Simulation summary

crystal & space group & system & lab value & functional & remark & result \\
\hline
Hf₂IrSi₂ & P4/mbm & - & - & HSE06 & doubtful: it includes the strain energy of another functional's geometry & ΔHf -1.13 eV per atom \\
Rh₂AgGe & Pm3̄m & - & - & HISS+SOC & - & average DOS within approximately ±0.4 eV of the Fermi level 0.308 states/eV per atom \\
SiC & Imm2 & - & SiC (β, cubic, F-43m): formation enthalpy = -65.3 kJ/mol (298 K) & vdW-DF2 & doubtful: it includes the strain energy of another functional's geometry & ΔHf 0.74 eV per atom \\
InGa₃P₂Sb₂ & Cmm2 & -3% [100] uniaxial strain & - & HSE06 & - & calculated minimum direct energy gap 0.384 eV \\